First-principles data

Crystal, Space group, System, Functional, Remark, Result
otherwise hydrogen-terminated Si(001)-2×1 surface, -, "reaction Ga(CH3)2* + H* → GaCH3* + CH4(g) (elimination from an adsorbed fragment; the group's CH3 leaves with the other site's H, and its Ga atom bonds to that site) at neighbouring atoms of two dimers in one row (Si-Ga(CH3)2 and Si-H), simulation box cross-sectional area: 2.36 nm2", HSE06-D3(BJ)//r2SCAN+rVV10 with a ωB97M-V cluster correction, not checked against measurements, activation barrier 2.21 eV; reverse barrier (from the adsorbed products) 1.77 eV
"fluorinated bixbyite Y2O3(111), with 3.1 bridging F per nm²", -, "C atom (in C2H3O2; bonded to 3 H and C) of reacted acetic acid (split into C2H3O2 (on Y) and H (on O)), coverage 0.52 per nm²", HSE06 ΔSCF on r2SCAN+rVV10 geometries, "its lab check passed, but had no case like this; other products may be lower", "core-level C 1s binding energy (from the vacuum level of the adsorbate-free surface, calibrated to one measured line) 290.46 eV"
"amorphous multicomponent oxide with In, Ga and Zn cations in a mole ratio of 1:4:1", -, "O atom (bonded to 1 In and 2 Ga at 1.83 to 2.29 Å), quenched sample no. 4, free of defects", r2SCAN with semicore states, "such values missed their lab check; a learned potential made the glass; the sign means little, as η is near 1", quadrupole coupling C_Q of ¹⁷O 5.49 MHz
F at the fcc Cu Σ17(410)[001] symmetric tilt grain boundary, -, 1 solute atom per 0.79 nm², RPBE, only its sign in r2SCAN was checked against measurements, Rice-Wang change in the work of separation per solute atom (negative if embrittling) (solute left where the cleavage finds it) -1.29 eV
gas-phase reaction Sn(N(CH3)2)4 + CH3 → Sn(CH3NCH2)(N(CH3)2)3 + CH4, -, -, ωB97X-D3(BJ), -, reaction entropy at 298 K and 1 bar 15.8 J/(mol K); zero-point contribution to the reaction enthalpy 3.6 kJ/mol
β-trisilicon tetranitride, "P63/m, No. 176", "V_Si-H_i pair, μ_tot(q = -1) = 0 μB, μ_tot(q = -2) = 1 μB, q = -1 in a metastable atomic configuration", r²SCAN, a lower electronic state was found; one charge is never the lowest (negative U); such energies were too low in their lab check, vertical emission energy if radiative (electron capture at charge -1) 4.08 eV; vertical photoionization energy (electron release from charge -2) 4.65 eV; vertical emission energy if radiative (hole capture at charge -2) 0.34 eV; vertical photoionization energy (hole release from charge -1) 0.91 eV
a Si vacancy near the interface of SiO2 on Si(111), -, "3.8 Å into the Si from interface 2, at a site bonded to 4 Si", HSE, one site in one model; shallow levels aren't counted; the defect moves or rebonds away from this site; a nearby site is lower; a lower state of another sort isn't counted; includes a wider rearrangement of the stack, stable charge with the Fermi level at the VBM of Si 2 e; stable charge with the Fermi level at the CBM of Si 0.00 e
single Sn adatom on the adsorbate-free W-terminated WC(0001) face, -, -, r2SCAN+rVV10, this method missed its lab check on metal adatoms, adsorption energy from the free atom (negative if bound) -4.196 eV